DFT results

Q: What does DFT (PBEsol) give for Cu2NiAg in F-43m?
A: The ΔE_f is 0.18 eV per atom.